vdW-DF-cx run on Ge₂SeTe (space group R3m, No. 160) finished: hole mass (harmonic mean over directions) = 0.311 m_e